Simulation summary

otherwise H-covered Si(110), band of the wag of AsH2 bonded to Si (one mode per cell) at the reacting site after the step AsH3(g) → AsH2* + H* (at two bonded surface atoms (bare Si and bare Si)), 1.3 nm² cell
functional: GGA-PBEsol
remark: not checked against measurements; the product may have lower forms; rough, from few k-points
IR intensity per cell summed over both in-plane directions: 21 km/mol